Computed values

Formula  Space group  Theory  Average volume per atom [Å^3/atom]
Ca2AlGe2  P4/mbm  r²SCAN  22
C10H24N2O2  P21  r²SCAN+rVV10  7
K4Zn2SnGe  Amm2  r²SCAN  33
Nb5Mn4P4  I4/m  r²SCAN  14
K2AgAuO4  Amm2  r²SCAN  19
Ti4NiRu3  Pmmm  r²SCAN  14
GaAsO4·H2O  C2/c  r²SCAN  10
SrCu4Al6  P-6m2  r²SCAN  16
Ni3GeP  Cm  r²SCAN  12
Zr3OsCu  Cmcm  r²SCAN  19
U3HfSb5  P63/mcm  r²SCAN+rVV10  26
Na2Cm(CO3)(PO4)  P21/m  r²SCAN  14